Computed values

Task: estimate the BEEF-vdW on rev-vdW-DF2 geometries result for an ordered monolayer of the phosphonic acid C11H25O3P (R-PO(OH)2 → RPO3H* + H*, R = undecyl, H* on a surface anion) on pristine m-HfO₂(1̄11) (2.29 molecules per nm², 1 per cell) (remark: not checked against measurements; protons moved, so the layer isn't quite the equation's product).
Answer: ΔE_rxn per molecule (vs uncoated surface + gas, negative if favourable) -3.62 eV

Q: What does BEEF-vdW on rev-vdW-DF2 geometries give for an ordered monolayer of the phosphonic acid C12H24F3O3P (R-PO(OH)2 → RPO3H* + ½ H2, R = 12,12,12-trifluorododecyl) on clean Mo(110) single-crystal surface (4.09 molecules per nm², 2 per cell) (remark: not checked against measurements)?
A: The ΔE_rxn per molecule (vs uncoated surface + gas, negative if favourable) is -2.96 eV and the work function of the bare surface is 4.80 eV.

Q: What does BEEF-vdW on rev-vdW-DF2 geometries give for an ordered monolayer of the sulfonic acid C18H38O3S (R-SO3H → RSO3* + ½ H2, R = octadecyl) on clean Cu(100) single-crystal surface (3.94 molecules per nm², 1 per cell) (remark: not checked against measurements)?
A: The ΔE_rxn per molecule (vs uncoated surface + gas, negative if favourable) is -2.03 eV and the work function of the bare surface is 4.77 eV.

Q: What does BEEF-vdW on rev-vdW-DF2 geometries give for an ordered monolayer of the carboxylic acid C3H6O2 (R-COOH → RCOO* + H*, R = ethyl, H* on a surface anion) on clean α-Al₂O₃(0001) surface (3.41 molecules per nm², 2 per cell) (remark: not checked against measurements; a surface atom has sunk, which raises the work function, and another form may be as low)?
A: The ΔE_rxn per molecule (vs uncoated surface + gas, negative if favourable) is -2.16 eV.